Computed values

compound & symmetry & case & functional & work function [eV] \\
\hline
Zr2RuZn & P4/mmm & (110) surface, 11.5 Å film & r2SCAN+D3(BJ)-ATM & 4.1 \\